Simulation summary

## Ca5Zn4Ga (P4/mmm), (101) surface, 7.1 Å film
SG4 results
average DOS within approximately ±0.2 eV of the Fermi level: 0.816 states/eV per atom

## Ca1 La1 S2, (110) slab, approx. thickness: 12 Å, orientation: {100} (parent cubic basis), substitution: Sr for outermost Ca
hybrid DFT (HSE06) results
average DOS within approximately ±0.2 eV of the Fermi level: 0.277 states/eV per atom

## trigonal Co1 Fe1 Ni2 (P3̄m1), (112̄0) slab, thickness t = 3.7 Å
DFT-PBEsol results
average DOS within approximately ±0.2 eV of the Fermi level: 1.430 states/eV per atom
spin polarization around the Fermi energy: -77.35 %
maximum atom-resolved spin moment: 2.919 Bohr magnetons

## B2 La1 Ru2, (010) slab, around 9 Å in thickness
hybrid DFT (HSE06) results
average DOS within approximately ±0.2 eV of the Fermi level: 0.354 states/eV per atom

## tetragonal Ba1 Ca1 Sr4 (P4/mmm)
r2SCAN+SOC results
average DOS within approximately ±0.2 eV of the Fermi level: 1.249 states/eV per atom

## orthorhombic Rh2 Ta1 (Cmcm), (001) slab, thickness t = 3.9 Å
r2SCAN+SOC results
average DOS within approximately ±0.2 eV of the Fermi level: 0.942 states/eV per atom

## Sr3YZn4 (P4/mmm), (110) surface, 10.6 Å film
hybrid DFT (HSE06) results
average DOS within approximately ±0.2 eV of the Fermi level: 0.692 states/eV per atom

## tetragonal Ag1 Au3 (I4/mmm), (100) slab, thickness t = 8.1 Å
hybrid DFT (HSE06) results
remark: doubtful
average DOS within approximately ±0.2 eV of the Fermi level: 0.274 states/eV per atom

## Ti2Pd3Ag (P4/mmm)
DFT-PBEsol results
average DOS within approximately ±0.2 eV of the Fermi level: 1.071 states/eV per atom
GH: 44.99 GPa
Hill-averaged Young's modulus: 123.4 GPa
elastic constant C11: 206.0 GPa
elastic constant C12: 111.5 GPa
elastic constant C13: 152.9 GPa

## tetragonal Au1 Cu1 Ga2 La1 (P4/nmm), (110) slab, thickness t = 6.5 Å
SOGGA results
average DOS within approximately ±0.2 eV of the Fermi level: 0.868 states/eV per atom

## hexagonal Ca1 Hg1 Sn1 (P6₃mc), (101̄0) slab, thickness t = 16.6 Å
DFT-PBEsol results
average DOS within approximately ±0.2 eV of the Fermi level: 0.362 states/eV per atom

## orthorhombic Hf1 In2 (Cmmm), (010) slab, thickness t = 20.2 Å
DFT-PBEsol results
average DOS within approximately ±0.2 eV of the Fermi level: 0.389 states/eV per atom

## hexagonal La2 P2 Pt1 Rh1 (P6̄m2), (112̄0) slab, thickness t = 4.1 Å
hybrid DFT (HSE06) results
average DOS within approximately ±0.2 eV of the Fermi level: 0.439 states/eV per atom

## Ti3Zn2Ga (Cmmm)
r2SCAN+SOC results
average DOS within approximately ±0.2 eV of the Fermi level: 0.864 states/eV per atom

## CrB-type manganese monoboride, (001) slab, thickness t = 17.6 Å
r2SCAN+rVV10 results
average DOS within approximately ±0.2 eV of the Fermi level: 0.337 states/eV per atom
spin polarization around the Fermi energy: 2.30 %
maximum atom-resolved spin moment: 3.099 Bohr magnetons

## tetragonal Fe1 Ni5 (P4/mmm), (110) slab, thickness t = 6.9 Å
hybrid DFT (HSE06) results
average DOS within approximately ±0.2 eV of the Fermi level: 0.188 states/eV per atom
spin polarization around the Fermi energy: 15.91 %
maximum atom-resolved spin moment: 3.417 Bohr magnetons

## tetragonal Fe2 S2 Tl1 (I4/mmm)
DFT (LDA) results
average DOS within approximately ±0.2 eV of the Fermi level: 0.291 states/eV per atom

## tetragonal dinickel silicide (Ni₂Si) (P4/nmm), (100) slab, thickness t = 8.5 Å
DFT (r2SCAN) results
average DOS within approximately ±0.2 eV of the Fermi level: 0.343 states/eV per atom

## hexagonal Co1 Ge1 W1 (P6̄2m), (101̄0) slab, thickness t = 10.4 Å
DFT (r2SCAN) results
remark: doubtful: the cells may differ in a second way, such as a distortion that only some of them made, so their differences needn't come from the stated change
average DOS within approximately ±0.2 eV of the Fermi level: 0.491 states/eV per atom
spin polarization around the Fermi energy: 0.18 %
maximum atom-resolved spin moment: 1.345 Bohr magnetons

## Pt3Si (Pnma), (100) surface, 11.0 Å film
DFT (r2SCAN) results
average DOS within approximately ±0.2 eV of the Fermi level: 0.422 states/eV per atom

## cubic Ga1 Pd1 Rh1 Zn1 (F4̄3m), (110) slab, thickness t = 12.7 Å
hybrid DFT (HSE06) results
average DOS within approximately ±0.2 eV of the Fermi level: 0.269 states/eV per atom

## tetragonal La4 Mg3 Sc1 (P4/mmm), (110) slab, thickness t = 8.2 Å
hybrid DFT (HSE06) results
average DOS within approximately ±0.2 eV of the Fermi level: 0.867 states/eV per atom

## LaPtGa2 (Cmcm)
mTASK results
average DOS within approximately ±0.2 eV of the Fermi level: 0.491 states/eV per atom

## Ba6PtAs2 (C2/m)
hybrid DFT (HSE06) results
average DOS within approximately ±0.2 eV of the Fermi level: 0.432 states/eV per atom